Relaxed structures from a DFT study of interstitial Ag in Mg3CdTe4 (P-43m)

They can include metastable forms and reference structures, such as a clean host or a free molecule. Learned potentials proposed many of the starting structures, and made any amorphous part.

A periodic cell (AgCd6Mg18Te24, charge +1), relaxed in r2SCAN+rVV10 with forces of up to 0.14 eV/Å left:
49
Lattice="6.4584 -6.4584 6.4584 6.4584 -6.4584 -6.4584 6.4584 12.9167 0" pbc="T T T"
Te 8.127 -4.788 -4.915
Te 11.26 -1.66 -4.827
Te 8.062 1.595 -4.837
Te 11.194 4.719 -4.82
Ag 6.452 -6.413 -3.387
Mg 9.73 -6.455 -3.28
Mg 6.452 -3.185 -3.276
Mg 9.661 -0.027 -3.247
Mg 12.899 3.106 -3.226
Mg 9.578 6.431 -3.237
Te 14.518 -1.652 -1.656
Te 4.812 1.586 -1.662
Te 14.535 4.806 -1.67
Te 11.244 8.088 -1.657
Te 11.257 -4.839 -1.648
Te 8.074 -1.661 -1.649
Te 11.252 1.582 -1.629
Te 8.045 4.787 -1.641
Mg 16.047 -3.332 -0.097
Mg 3.295 3.306 -0.132
Cd 12.878 -6.478 -0.015
Mg 9.666 -3.251 -0.019
Cd 12.878 -0.054 0.002
Cd 6.451 -0.026 -0.015
Mg 9.653 3.194 -0.03
Mg 16.152 3.176 0.003
Cd 6.425 6.422 -0.008
Mg 9.621 9.712 0.025
Cd 12.881 6.437 0.058
Te 11.23 -8.102 1.612
Te 8.073 -4.842 1.622
Te 4.819 -1.674 1.615
Te 11.247 -1.671 1.629
Te 8.067 1.616 1.612
Te 14.514 1.618 1.599
Te 11.248 4.778 1.614
Te 8.087 8.047 1.609
Mg 9.642 -6.478 3.228
Mg 6.442 -3.267 3.225
Mg 12.887 -3.262 3.201
Mg 9.66 -0.013 3.192
Mg 6.44 3.196 3.21
Mg 12.886 3.195 3.213
Mg 9.668 6.412 3.211
Te 8.048 -1.629 4.789
Te 11.269 1.593 4.802
Te 14.506 4.797 4.817
Te 11.251 8.053 4.812
Cd 12.842 6.393 6.43

A periodic cell (AgCd12Mg36Te48, charge -1), relaxed in r2SCAN+rVV10:
97
Lattice="6.4584 12.9167 6.4584 6.4584 6.4584 -12.9167 -6.4584 12.9167 -6.4584" pbc="T T T"
Te 1.634 21.013 -17.73
Mg 3.209 12.931 -16.138
Mg -0.01 16.166 -16.144
Mg 3.208 19.39 -16.123
Te 4.811 14.573 -14.542
Te 1.615 17.767 -14.54
Te 4.813 21.027 -14.538
Te 4.813 27.481 -14.536
Cd 6.426 6.499 -12.921
Mg 3.2 16.16 -12.902
Cd -0.027 19.395 -12.915
Cd 6.452 19.387 -12.901
Mg 3.219 22.616 -12.895
Cd 6.446 25.861 -12.876
Mg 3.174 9.737 -12.847
Cd 1.395 11.511 -11.499
Te 4.962 11.31 -11.294
Te 1.569 14.634 -11.311
Te -1.65 17.768 -11.268
Te 4.814 17.753 -11.278
Te 1.619 21.015 -11.269
Te 8.084 21.016 -11.271
Te 4.803 24.208 -11.269
Mg 0.064 9.735 -9.717
Mg 6.482 9.695 -9.668
Mg -3.249 12.925 -9.673
Mg 3.166 12.856 -9.724
Mg 9.673 12.931 -9.667
Mg 6.424 16.13 -9.689
Mg -0.016 16.163 -9.675
Mg 3.213 19.375 -9.677
Mg 9.671 19.392 -9.657
Mg 6.446 22.615 -9.674
Mg 3.196 25.845 -9.682
Te 8.034 24.257 -8.156
Te 4.685 27.6 -8.194
Te 4.795 8.118 -8.089
Te 8.09 11.299 -8.06
Te 4.768 14.535 -8.124
Te -1.65 14.566 -8.07
Te 8.077 17.711 -8.112
Te 1.613 17.759 -8.07
Te 4.809 21.002 -8.081
Te 11.234 21.057 -8.068
Te 1.616 24.207 -8.075
Te 1.609 11.308 -7.923
Ag 6.222 26.03 -6.632
Cd -0.029 6.502 -6.461
Mg -3.234 9.706 -6.469
Cd 6.418 12.948 -6.47
Mg 3.207 16.133 -6.466
Cd 6.423 19.311 -6.466
Mg 3.2 3.248 -6.426
Mg 3.226 9.693 -6.395
Cd -0.039 12.961 -6.374
Mg -3.246 16.159 -6.445
Mg 9.672 16.155 -6.438
Cd -0.011 19.387 -6.43
Mg 3.214 22.607 -6.44
Te 1.617 8.097 -4.789
Te -1.675 11.291 -4.79
Te 4.833 11.299 -4.792
Te 1.624 14.595 -4.774
Te 8.056 14.559 -4.83
Te 4.78 17.712 -4.809
Te -1.655 17.752 -4.802
Te 11.289 17.752 -4.838
Te 8.079 20.86 -4.82
Te 1.62 21.012 -4.798
Te 4.729 24.243 -4.844
Mg -0.04 3.251 -3.21
Mg 3.224 6.473 -3.217
Mg -0.017 9.707 -3.218
Mg 6.454 9.697 -3.206
Mg 3.225 12.935 -3.215
Mg -0.008 16.186 -3.191
Mg 6.455 16.158 -3.212
Mg 9.688 19.324 -3.2
Mg 3.237 19.392 -3.209
Mg -0.004 22.62 -3.209
Te 4.831 21.06 -1.656
Te 1.642 4.827 -1.646
Te 4.813 8.108 -1.613
Te 1.629 11.297 -1.628
Te 4.814 14.567 -1.614
Te 1.629 17.774 -1.6
Te 8.055 17.752 -1.594
Te 1.609 24.223 -1.613
Cd 0.055 6.508 -0.022
Mg 3.238 9.727 0.017
Cd 6.461 12.941 0.023
Mg 3.221 16.165 0.026
Te 1.658 8.132 1.646
Te 4.816 17.772 1.639
Te 1.641 21.043 1.64
Te 4.823 11.31 1.66
Te 8.067 14.578 1.673

A periodic cell (AgCd6Mg18Te24, charge -1), relaxed in r2SCAN+rVV10:
49
Lattice="6.4584 -6.4584 6.4584 6.4584 -6.4584 -6.4584 6.4584 12.9167 0" pbc="T T T"
Te 11.464 4.958 -4.978
Te 8.161 1.659 -4.818
Te 8.086 -4.895 -4.575
Mg 12.804 3.251 -3.317
Mg 9.784 6.342 -3.326
Mg 9.704 -0.024 -3.246
Mg 6.534 3.248 -3.238
Mg 9.687 -6.581 -3.131
Mg 6.422 -3.263 -3.14
Te 11.308 -4.881 -1.64
Te 14.509 -1.739 -1.607
Te 8.094 -1.618 -1.639
Te 17.511 1.537 -1.597
Te 5.023 1.596 -1.625
Te 11.281 1.602 -1.64
Te 14.512 4.686 -1.616
Te 8.138 4.837 -1.642
Te 11.211 8.042 -1.617
Te 8.106 11.056 -1.611
Mg 9.701 -3.251 -0.079
Cd 12.84 6.346 -0.107
Cd 12.912 -0.046 -0.015
Mg 9.692 3.207 -0.023
Cd 6.439 6.426 -0.031
Cd 12.898 -6.408 0.102
Mg 16.253 -3.15 0.083
Cd 6.497 -0.106 0.112
Mg 3.116 3.09 0.096
Mg 16.084 3.161 0.077
Mg 9.661 9.582 0.084
Te 8.082 -4.887 1.434
Te 11.291 -8.14 1.645
Te 11.259 -1.678 1.64
Te 8.1 1.642 1.626
Te 4.798 4.774 1.598
Te 4.827 -1.725 1.688
Te 14.511 1.535 1.676
Te 11.265 4.776 1.653
Te 8.021 8.015 1.671
Mg 9.701 0.028 3.215
Mg 6.426 3.195 3.21
Mg 12.898 3.154 3.238
Mg 9.592 6.358 3.233
Mg 9.634 -6.601 3.294
Mg 6.359 -3.402 3.35
Ag 8.818 -4.168 4.104
Te 8.068 -1.488 4.829
Te 11.253 1.621 4.845
Cd 7.271 -5.666 5.665

A periodic cell (AgCd6Mg18Te24, atomic moments summing to 0.5 μB), relaxed in r2SCAN+rVV10:
49
Lattice="6.4584 -6.4584 6.4584 6.4584 -6.4584 -6.4584 6.4584 12.9167 0" pbc="T T T"
Cd 12.803 6.57 -6.32
Te 8.086 -4.776 -4.762
Te 11.276 -1.623 -4.833
Te 8.099 1.659 -4.819
Te 11.235 4.824 -4.762
Mg 9.67 -6.468 -3.221
Mg 6.401 -3.224 -3.188
Mg 9.653 -0.028 -3.245
Mg 6.441 3.206 -3.212
Mg 12.902 3.215 -3.22
Mg 9.652 6.485 -3.2
Ag 9.658 9.658 -3.205
Te 11.248 -4.794 -1.667
Te 14.555 -1.684 -1.667
Te 11.234 1.626 -1.662
Te 8.071 -1.649 -1.622
Te 4.818 1.611 -1.606
Te 17.687 1.654 -1.622
Te 8.08 4.811 -1.628
Te 14.567 4.78 -1.631
Te 11.354 7.989 -1.517
Te 7.989 11.364 -1.514
Cd 12.991 -6.368 -0.105
Cd 12.784 -0.15 -0.105
Mg 9.631 -3.274 0.009
Mg 3.227 -3.227 -0.01
Mg 16.153 -3.227 0.008
Cd 6.456 -0.018 0.017
Mg 3.228 3.225 0.016
Mg 9.669 3.21 0.006
Cd 6.465 6.469 -0.011
Mg 16.116 3.212 0.057
Cd 12.999 6.322 0.132
Te 11.341 -8.017 1.566
Te 11.23 -1.704 1.648
Te 4.809 -1.642 1.642
Te 14.429 1.523 1.552
Te 8.087 1.613 1.638
Te 8.091 8.099 1.634
Te 8.092 -4.856 1.708
Te 11.247 4.765 1.693
Mg 9.691 -0.008 3.226
Mg 6.439 3.221 3.194
Mg 9.666 6.459 3.239
Mg 9.687 -6.501 3.277
Mg 6.433 -3.238 3.251
Mg 12.94 3.212 3.255
Te 8.113 -1.659 4.805
Te 11.277 1.631 4.828

A periodic cell (AgCd6Mg18Te24, charge +1), relaxed in HSE06:
49
Lattice="6.4584 -6.4584 6.4584 6.4584 -6.4584 -6.4584 6.4584 12.9167 0" pbc="T T T"
Te 8.051 -4.883 -4.894
Te 8.108 1.629 -4.839
Te 11.307 4.792 -4.826
Ag 9.702 -3.245 -3.267
Mg 9.715 6.445 -3.255
Mg 9.684 -6.504 -3.237
Mg 6.421 -3.255 -3.236
Mg 9.71 0.032 -3.236
Mg 12.943 3.201 -3.237
Te 1.677 -1.675 -1.669
Te 4.83 1.629 -1.667
Te 8.133 4.782 -1.674
Te 11.339 -4.88 -1.606
Te 8.055 -1.6 -1.614
Te 14.584 -1.648 -1.634
Te 11.314 1.616 -1.638
Te 14.565 4.798 -1.642
Te 11.299 8.057 -1.636
Cd 6.604 6.542 -0.139
Mg 9.692 -3.238 0.019
Mg 16.173 -3.245 -0.009
Cd 12.949 -0.015 -0.015
Mg 3.249 3.223 -0.041
Mg 9.723 3.213 -0.015
Mg 16.151 3.2 -0.013
Cd 12.926 6.414 -0.014
Mg 9.712 9.657 -0.012
Cd 13.028 -6.581 0.07
Cd 6.372 0.088 0.084
Te 11.278 -8.111 1.622
Te 8.094 -4.848 1.604
Te 4.83 -1.657 1.629
Te 11.3 -1.64 1.607
Te 8.121 1.629 1.627
Te 14.574 1.606 1.619
Te 11.303 4.798 1.624
Te 4.895 4.867 1.574
Te 8.127 8.073 1.634
Mg 9.687 -6.46 3.203
Mg 6.478 -3.258 3.203
Mg 12.921 -3.232 3.199
Mg 9.718 -0.015 3.206
Mg 6.517 3.229 3.228
Mg 12.941 3.202 3.196
Mg 9.714 6.424 3.214
Te 4.834 -4.83 4.797
Te 8.117 -1.656 4.783
Te 11.295 1.627 4.801
Cd 12.835 6.32 6.315

A periodic cell (AgCd6Mg18Te24, net moment 1 μB), relaxed in HSE06:
49
Lattice="6.4584 -6.4584 6.4584 6.4584 -6.4584 -6.4584 6.4584 12.9167 0" pbc="T T T"
Te 8.011 -4.935 -4.939
Te 11.284 4.761 -4.854
Te 8.135 1.595 -4.785
Ag 9.704 -3.244 -3.254
Mg 9.743 6.446 -3.269
Mg 9.673 -6.435 -3.218
Mg 6.514 -3.264 -3.225
Mg 12.889 -3.225 -3.222
Mg 9.732 -0.054 -3.216
Mg 12.935 3.206 -3.246
Te 4.809 1.652 -1.656
Te 8.156 4.791 -1.702
Te 4.858 -4.844 -1.643
Te 14.56 -1.658 -1.644
Te 11.315 1.607 -1.637
Te 14.559 4.808 -1.642
Te 11.383 -4.932 -1.544
Te 8.021 -1.559 -1.545
Cd 6.594 6.55 -0.158
Mg 9.708 -9.706 -0.02
Mg 16.137 -3.279 -0.015
Mg 3.28 -3.222 -0.017
Mg 9.702 -3.244 -0.037
Cd 12.949 -0.021 -0.011
Mg 3.246 3.217 0.024
Mg 9.707 3.207 -0.019
Cd 12.929 6.433 -0.013
Cd 13.035 -6.597 0.096
Cd 6.372 0.102 0.102
Te 4.939 4.909 1.521
Te 8.109 -4.838 1.602
Te 11.296 -1.653 1.603
Te 14.583 1.605 1.607
Te 11.293 4.811 1.609
Te 8.136 8.114 1.605
Te 11.295 -8.154 1.662
Te 4.811 -1.63 1.675
Te 8.109 1.667 1.664
Mg 9.706 -6.461 3.201
Mg 6.479 -3.249 3.206
Mg 12.925 -3.244 3.206
Mg 9.703 -0.022 3.2
Mg 12.938 3.207 3.169
Mg 9.678 6.43 3.193
Te 8.14 -1.683 4.797
Te 11.284 1.647 4.761
Te 14.596 4.769 4.756
Te 11.265 8.083 4.764
Cd 12.833 6.319 6.301

A periodic cell (AgCd6Mg18Te24, charge -1), relaxed in HSE06:
49
Lattice="6.4584 -6.4584 6.4584 6.4584 -6.4584 -6.4584 6.4584 12.9167 0" pbc="T T T"
Te 8.005 -4.613 -4.807
Te 11.205 -1.589 -4.845
Te 11.08 4.902 -4.797
Mg 9.531 -6.526 -3.299
Mg 12.823 -3.203 -3.257
Mg 9.67 0.109 -3.269
Mg 13.02 3.4 -3.304
Mg 6.4 -3.107 -3.17
Mg 9.594 6.544 -3.174
Te 17.561 1.81 -1.793
Te 11.182 -4.822 -1.704
Te 14.437 -1.61 -1.653
Te 8.097 -1.511 -1.652
Te 4.774 1.701 -1.664
Te 11.292 1.756 -1.72
Te 4.77 -4.742 -1.609
Te 7.999 4.862 -1.648
Te 8.016 -7.993 -1.444
Mg 9.659 -3.167 -0.059
Cd 12.844 0.09 -0.052
Mg 9.672 3.303 -0.066
Mg 9.647 -9.641 0.03
Cd 12.844 -6.391 -0.043
Mg 16.066 -3.159 -0.025
Mg 3.144 -3.127 -0.001
Cd 6.471 0.117 -0.033
Mg 3.159 3.298 -0.043
Cd 6.363 6.484 -0.027
Cd 6.376 -6.332 0.096
Ag 18.736 0.634 0.34
Cd 1.288 -1.268 1.231
Te 11.267 -8.027 1.621
Te 14.476 -4.768 1.598
Te 8.085 -4.701 1.631
Te 11.226 -1.553 1.592
Te 4.901 -1.541 1.574
Te 8.081 1.746 1.607
Te 14.487 1.658 1.62
Te 11.204 4.869 1.628
Te 8.041 8.024 1.583
Mg 9.64 -6.412 3.184
Mg 12.847 -3.163 3.184
Mg 6.435 -3.135 3.214
Mg 9.646 0.089 3.198
Mg 12.889 3.296 3.187
Mg 9.596 6.459 3.224
Te 8.017 -7.997 4.705
Te 8.06 -1.533 4.797
Te 11.231 1.711 4.805

A periodic cell (AgCd6Mg18Te24, charge +1), relaxed in DD-RSH-CAM:
49
Lattice="6.4584 -6.4584 6.4584 6.4584 -6.4584 -6.4584 6.4584 12.9167 0" pbc="T T T"
Te 8.051 -4.883 -4.893
Te 8.11 1.633 -4.836
Te 11.303 4.788 -4.823
Ag 9.703 -3.244 -3.267
Mg 9.715 6.443 -3.256
Mg 9.684 -6.51 -3.237
Mg 6.415 -3.255 -3.236
Mg 9.711 0.038 -3.236
Mg 12.943 3.202 -3.238
Te 1.681 -1.68 -1.673
Te 4.828 1.633 -1.671
Te 8.136 4.779 -1.677
Te 11.34 -4.88 -1.607
Te 14.589 -1.651 -1.636
Te 8.055 -1.601 -1.614
Te 11.311 1.621 -1.64
Te 14.568 4.792 -1.645
Te 11.292 8.059 -1.639
Cd 6.603 6.542 -0.139
Mg 9.692 -3.239 0.025
Mg 16.174 -3.246 -0.008
Cd 12.95 -0.015 -0.014
Mg 3.249 3.223 -0.047
Mg 9.722 3.214 -0.014
Mg 16.152 3.199 -0.013
Cd 12.925 6.413 -0.013
Mg 9.711 9.658 -0.012
Cd 13.028 -6.58 0.069
Cd 6.374 0.087 0.082
Te 11.273 -8.114 1.625
Te 8.097 -4.845 1.61
Te 4.828 -1.661 1.632
Te 11.297 -1.642 1.612
Te 8.125 1.632 1.629
Te 14.578 1.61 1.623
Te 11.299 4.794 1.629
Te 4.895 4.867 1.573
Te 8.131 8.078 1.637
Mg 9.688 -6.461 3.204
Mg 6.476 -3.258 3.204
Mg 12.922 -3.232 3.199
Mg 9.718 -0.013 3.206
Mg 6.523 3.23 3.228
Mg 12.941 3.202 3.196
Mg 9.713 6.425 3.212
Te 4.829 -4.828 4.793
Te 8.121 -1.659 4.778
Te 11.292 1.631 4.797
Cd 12.835 6.32 6.315

A periodic cell (AgCd6Mg18Te24, net moment 1 μB), relaxed in DD-RSH-CAM:
49
Lattice="6.4584 -6.4584 6.4584 6.4584 -6.4584 -6.4584 6.4584 12.9167 0" pbc="T T T"
Te 8.012 -4.934 -4.937
Te 11.28 4.758 -4.851
Te 8.138 1.601 -4.783
Ag 9.704 -3.244 -3.255
Mg 9.742 6.445 -3.27
Mg 9.673 -6.442 -3.218
Mg 6.506 -3.264 -3.224
Mg 12.896 -3.225 -3.222
Mg 9.733 -0.046 -3.216
Mg 12.935 3.206 -3.247
Te 4.807 1.655 -1.661
Te 8.16 4.787 -1.705
Te 4.851 -4.842 -1.645
Te 14.565 -1.66 -1.645
Te 11.312 1.613 -1.638
Te 14.561 4.802 -1.644
Te 11.381 -4.929 -1.546
Te 8.024 -1.562 -1.548
Cd 6.595 6.551 -0.159
Mg 9.708 -9.707 -0.019
Mg 16.139 -3.279 -0.015
Mg 3.278 -3.222 -0.017
Mg 9.702 -3.244 -0.03
Cd 12.95 -0.021 -0.01
Mg 3.247 3.217 0.017
Mg 9.707 3.209 -0.019
Cd 12.928 6.432 -0.012
Cd 13.036 -6.597 0.096
Cd 6.372 0.103 0.102
Te 4.938 4.907 1.522
Te 8.111 -4.835 1.607
Te 11.294 -1.655 1.608
Te 14.587 1.609 1.611
Te 11.288 4.807 1.613
Te 8.139 8.117 1.608
Te 11.29 -8.157 1.665
Te 4.808 -1.635 1.677
Te 8.114 1.67 1.666
Mg 9.706 -6.463 3.202
Mg 6.478 -3.25 3.207
Mg 12.926 -3.243 3.206
Mg 9.703 -0.02 3.201
Mg 12.937 3.207 3.169
Mg 9.677 6.43 3.192
Te 8.143 -1.685 4.791
Te 11.28 1.652 4.758
Te 14.599 4.764 4.752
Te 11.26 8.086 4.76
Cd 12.832 6.318 6.3

A periodic cell (AgCd6Mg18Te24, charge -1), relaxed in DD-RSH-CAM:
49
Lattice="6.4584 -6.4584 6.4584 6.4584 -6.4584 -6.4584 6.4584 12.9167 0" pbc="T T T"
Te 8.016 -4.611 -4.799
Te 11.202 -1.592 -4.842
Te 11.077 4.892 -4.789
Mg 9.538 -6.523 -3.293
Mg 12.824 -3.202 -3.259
Mg 9.669 0.108 -3.27
Mg 13.017 3.394 -3.298
Mg 6.405 -3.106 -3.17
Mg 9.593 6.539 -3.174
Te 17.547 1.824 -1.807
Te 11.183 -4.814 -1.703
Te 14.441 -1.615 -1.656
Te 8.101 -1.513 -1.654
Te 4.771 1.706 -1.667
Te 11.284 1.755 -1.719
Te 4.769 -4.741 -1.619
Te 8.001 4.857 -1.65
Te 8.019 -7.995 -1.449
Mg 9.659 -3.165 -0.057
Cd 12.846 0.089 -0.051
Mg 9.67 3.303 -0.065
Mg 9.643 -9.637 0.028
Cd 12.845 -6.393 -0.043
Mg 16.066 -3.16 -0.023
Mg 3.149 -3.132 -0.003
Cd 6.47 0.118 -0.033
Mg 3.16 3.298 -0.041
Cd 6.362 6.484 -0.028
Cd 6.377 -6.333 0.096
Ag 18.728 0.643 0.335
Cd 1.285 -1.265 1.229
Te 11.263 -8.033 1.626
Te 14.479 -4.765 1.602
Te 8.089 -4.698 1.634
Te 11.223 -1.557 1.596
Te 4.897 -1.545 1.577
Te 8.083 1.748 1.61
Te 14.493 1.662 1.625
Te 11.2 4.864 1.631
Te 8.044 8.029 1.585
Mg 9.641 -6.41 3.184
Mg 12.847 -3.163 3.183
Mg 6.435 -3.134 3.212
Mg 9.646 0.089 3.197
Mg 12.888 3.297 3.188
Mg 9.594 6.459 3.221
Te 8.025 -8.003 4.702
Te 8.066 -1.537 4.793
Te 11.226 1.715 4.802

A periodic cell (AgCd6Mg18Te24, net moment 1 μB), relaxed in HSE06:
49
Lattice="6.4584 -6.4584 6.4584 6.4584 -6.4584 -6.4584 6.4584 12.9167 0" pbc="T T T"
Cd 6.347 -6.346 -6.322
Te 8.084 -4.777 -4.762
Te 11.278 -1.621 -4.837
Te 8.099 1.659 -4.821
Te 11.24 4.827 -4.761
Mg 9.669 -6.468 -3.221
Mg 6.403 -3.223 -3.188
Mg 9.655 -0.027 -3.246
Mg 6.44 3.206 -3.214
Mg 12.901 3.214 -3.216
Mg 9.652 6.48 -3.2
Ag 9.657 9.658 -3.206
Te 11.248 -4.794 -1.669
Te 14.552 -1.683 -1.666
Te 11.233 1.624 -1.659
Te 8.07 -1.648 -1.622
Te 4.818 1.612 -1.603
Te 17.687 1.653 -1.619
Te 8.078 4.81 -1.626
Te 14.565 4.782 -1.63
Te 11.352 7.99 -1.515
Te 7.988 11.364 -1.514
Cd 12.995 -6.366 -0.108
Cd 12.784 -0.149 -0.106
Mg 9.63 -3.275 0.007
Mg 3.226 -3.225 -0.004
Mg 16.154 -3.224 0.01
Cd 6.456 -0.016 0.017
Mg 3.227 3.227 0.016
Mg 9.668 3.209 0.008
Cd 6.466 6.471 -0.012
Mg 16.115 3.212 0.055
Cd 12.998 6.325 0.133
Te 11.344 -8.015 1.562
Te 11.23 -1.705 1.644
Te 4.812 -1.641 1.644
Te 14.428 1.52 1.551
Te 8.086 1.61 1.639
Te 8.088 8.099 1.636
Te 8.093 -4.855 1.708
Te 11.248 4.766 1.692
Mg 9.692 -0.012 3.226
Mg 6.438 3.222 3.192
Mg 9.665 6.459 3.239
Mg 9.688 -6.499 3.277
Mg 6.431 -3.24 3.252
Mg 12.937 3.211 3.254
Te 8.111 -1.66 4.803
Te 11.277 1.629 4.83

A periodic cell (AgCd6Mg18Te24, net moment 1 μB), relaxed in DD-RSH-CAM:
49
Lattice="6.4584 -6.4584 6.4584 6.4584 -6.4584 -6.4584 6.4584 12.9167 0" pbc="T T T"
Te 8.085 -4.759 -4.79
Te 11.243 -1.607 -4.845
Te 11.24 4.856 -4.781
Mg 9.669 -6.455 -3.257
Mg 9.633 0.015 -3.266
Mg 12.909 3.244 -3.251
Mg 6.407 -3.197 -3.224
Mg 9.642 6.506 -3.22
Te 11.234 -4.763 -1.709
Te 14.556 -1.648 -1.703
Te 11.218 1.674 -1.703
Te 17.688 1.68 -1.666
Te 14.568 4.804 -1.659
Te 8.063 -1.621 -1.646
Te 4.814 1.657 -1.646
Te 8.065 4.849 -1.64
Te 11.349 8.016 -1.547
Cd 13.002 -6.318 -0.16
Cd 12.78 -0.094 -0.159
Mg 3.215 -3.215 -0.03
Mg 9.638 -3.238 -0.017
Mg 16.154 -3.177 -0.015
Cd 6.448 0.027 -0.014
Mg 3.208 3.247 -0.019
Mg 16.128 3.24 0.017
Mg 9.669 3.251 -0.019
Cd 6.425 6.478 -0.01
Cd 12.798 -12.778 0.098
Cd 13.003 6.356 0.104
Te 11.363 -7.983 1.518
Te 14.433 1.553 1.52
Te 14.556 -4.759 1.605
Te 11.232 -1.657 1.609
Te 4.806 -1.623 1.604
Te 8.089 1.65 1.611
Te 8.077 8.115 1.606
Te 8.11 -4.823 1.681
Te 11.264 4.787 1.668
Mg 9.702 -6.475 3.241
Mg 6.435 -3.211 3.207
Mg 12.899 -3.205 3.21
Mg 9.698 0.03 3.196
Mg 12.939 3.226 3.237
Ag 16.129 3.244 3.204
Mg 6.439 3.252 3.169
Mg 9.672 6.48 3.197
Te 8.113 -1.632 4.759
Te 11.271 1.664 4.815
Te 7.994 -7.987 4.915
